According to HSE06, the (100) surface of K2NaSbO4 [I-4] (9.2 Å film) has a calculated band gap of 4.31 eV.

According to HSE06, the (11-20) face of In2Al3P4Sb [No. 160] (4.1 Å film) has a calculated band gap of 2.63 eV.